Calculated properties

transition-state theory on optB88-vdW//r2SCAN+rVV10 gives the reaction O-[C3H9Si]* + Mo(MeCp)(CO)2(NO) → O-Mo(CO)2(NO)* + [C3H9Si]MeCp (Mo(MeCp)(CO)2(NO) = dicarbonyl(methylcyclopentadienyl)(nitrosyl)molybdenum) at a full inhibitor layer of (dimethylamino)trimethylsilane (bound by SiMe3(NMe2) + H* → SiC3H9* + C2H7N; 2.7 per nm²) on a-Al₂O₃ (7.2 OH/nm²) (1.11 nm² supercell, gas pressure 10 Pa) (remark: not checked against measurements; one patch of a glass that a learned potential made; the slab has a lower form; with estimated vibrations) a log10 k_fwd (k_fwd in s⁻¹, adsorbed reactant) at 250 °C of -20.1.
transition-state theory on optB88-vdW//r2SCAN+rVV10 gives the reaction MoO2Cl2 → MoO2Cl* + Cl* at a full inhibitor layer of butanal (bound by butanal → C4H7O* + ½ H2; 4.0 per nm²), less one molecule per cell, on bare tungsten(110) (1.48 nm² supercell, gas pressure 10 Pa) (remark: not checked against measurements; an unconfirmed saddle; with estimated vibrations) a log10 k_fwd (k_fwd in s⁻¹, adsorbed reactant) at 400 °C of 11.7.
transition-state theory on rev-vdW-DF2//r2SCAN+rVV10 gives the reaction O-[C3H9Si]* + HfCl4 → O-HfCl3* + [C3H9Si]Cl at a full inhibitor layer of (dimethylamino)trimethylsilane (bound by SiMe3(NMe2) + H* → SiC3H9* + C2H7N; 2.0 per nm²) on β-Si3N4(0001) with 6.0 OH and 6.0 NH per nm² (1.50 nm² cell, gas at 10 Pa) (remark: not checked against measurements; the slab has a lower form; with estimated vibrations) a log10 k_fwd (k_fwd in s⁻¹, adsorbed reactant) at 250 °C of -7.2.
transition-state theory on HSE06-D3(BJ)//r2SCAN+rVV10 gives the reaction C-H* + RuO4 → C-(RuO4·H)* at a full inhibitor layer of pivalic acid (bound by tBuCOOH + OH* → C5H9O2* + H2O; 0.7 per nm²) on methylated amorphous SiO₂ with 2.8 Si-CH₃/nm² and 1.4 OH/nm² (model of SiOCH) (1.45 nm² supercell, gas pressure 10 Pa) (remark: not checked against measurements; one patch of a glass that a learned potential made; the slab may have a lower form; with estimated vibrations) a log10 k_fwd (k_fwd in s⁻¹, adsorbed reactant) at 250 °C of -1.2.
transition-state theory on rev-vdW-DF2//r2SCAN+rVV10 predicts that the reaction Mo(NMe2)4 → Mo(NMe2)3* + NMe2* (Mo(NMe2)4 = tetrakis(dimethylamido)molybdenum) at a full inhibitor layer of aniline (bound by aniline → C6H6N* + ½ H2; 2.6 per nm²) on bare Mo(110) (1.54 nm² cell, gas at 10 Pa) (remark: not checked against measurements; a structure isn't fully relaxed; from a constrained structure, not a true saddle; with estimated vibrations) has a log10 k_fwd (k_fwd in s⁻¹, adsorbed reactant) at 250 °C of -30.9.
transition-state theory on rev-vdW-DF2//r2SCAN+rVV10 predicts that the reaction CF3C2H4SH → C3H4F3S* + H* (by C-H scission) on bare ruthenium(0001) (1.01 nm² supercell, gas pressure 10 Pa) (remark: this method missed its lab check on sticking probabilities; with estimated vibrations) has a log10 k_fwd (k_fwd in s⁻¹, adsorbed reactant) at 250 °C of 7.5.
transition-state theory on rev-vdW-DF2//r2SCAN+rVV10 gives the reaction [C2H3O2]* + Ru(C6H6)(chd) → [C2H3O2]Ru(C6H6)* + chd (Ru(C6H6)(chd) = (benzene)(1,3-cyclohexadiene)ruthenium) at a full inhibitor layer of acetic acid (bound by AcOH → C2H3O2* + ½ H2; 5.6 per nm²), less one molecule per cell, on bare TiN(100) (1.78 nm² cell, gas at 10 Pa) (remark: not checked against measurements; from a constrained structure, not a true saddle; its electronic state is in doubt; with estimated vibrations) a log10 k_fwd (k_fwd in s⁻¹, adsorbed reactant) at 250 °C of -27.3.
transition-state theory on HSE06-D3(BJ)//r2SCAN+rVV10 predicts that the reaction O-H* + Hf(MeCp)2Me2 → O-Hf(MeCp)Me2* + MeCpH (Hf(MeCp)2Me2 = dimethylbis(methylcyclopentadienyl)hafnium) at a full inhibitor layer of bis(dimethylamino)dimethylsilane (bound by SiMe2(NMe2)2 + H* → SiC4H12N* + C2H7N; 1.7 per nm²) on amorphous HfO2 with 6.7 OH per nm² (1.19 nm² cell, gas at 10 Pa) (remark: not checked against measurements; a higher saddle may lie on the way; a surface atom is drawn up, over an unknown barrier; an unconfirmed saddle; crowded by its periodic images; one patch of a glass that a learned potential made; with estimated vibrations) has a log10 k_fwd (k_fwd in s⁻¹, adsorbed reactant) at 250 °C of -20.2.
transition-state theory on ωB97M-V//r2SCAN+rVV10 predicts that the reaction O-H* + MoOF4 → O-MoF4(OH)* on a-Ta₂O₅ (4.7 OH/nm²) (1.27 nm² supercell, gas pressure 10 Pa) (remark: r2SCAN+rVV10 missed its lab check on sticking probabilities; a lower path may exist; a proton moves first, over the path's highest saddle; includes a surface proton's move; one patch of a glass that a learned potential made; other bonds change too; the slab has a lower form) has a log10 k_fwd (k_fwd in s⁻¹, adsorbed reactant) at 250 °C of 7.6.
transition-state theory on optB88-vdW//r2SCAN+rVV10 predicts that the reaction HfCp(NMe2)3 → Hf(C5H5)(NMe2)2* + NMe2* (HfCp(NMe2)3 = (cyclopentadienyl)tris(dimethylamido)hafnium) at a full inhibitor layer of 2,2,6,6-tetramethyl-3,5-heptanedione (enol) (bound by Hthd → C11H19O2* + ½ H2; 1.3 per nm²) on bare copper(111) (1.48 nm² supercell, gas pressure 10 Pa) (remark: not checked against measurements; an unconfirmed saddle; the inhibitors move aside, over an unknown barrier; with estimated vibrations) has a log10 k_fwd (k_fwd in s⁻¹, adsorbed reactant) at 250 °C of -11.2.
transition-state theory on optB88-vdW//r2SCAN+rVV10 predicts that the reaction RuCp2 → Ru(C5H5)* + C5H5* (RuCp2 = bis(cyclopentadienyl)ruthenium) on amorphous WO3 with 4.1 OH per nm² (a model of tungsten's native oxide) (1.46 nm² cell, gas at 10 Pa) (remark: r2SCAN+rVV10 missed its lab check on sticking probabilities; an upper limit; from a constrained structure, not a true saddle; one patch of a glass that a learned potential made; with estimated vibrations) has a log10 k_fwd (k_fwd in s⁻¹, adsorbed reactant) at 250 °C of -20.3.
transition-state theory on HSE06-D3(BJ)//r2SCAN+rVV10 predicts that the reaction MoCl5 → MoCl4* + Cl* at a full inhibitor layer of 3-hexyne (bound by hexyne + H* → C6H11*; 2.7 per nm²), less one molecule per cell, on amorphous MoO₃ surface bearing 4.1 OH groups per square nanometer, a model of the native oxide on Mo metal (1.46 nm² supercell, gas pressure 10 Pa) (remark: not checked against measurements; its electronic state is in doubt; one patch of a glass that a learned potential made; the top may be a constrained point on the way into the layer; with estimated vibrations) has a log10 k_fwd (k_fwd in s⁻¹, adsorbed reactant) at 400 °C of 10.8.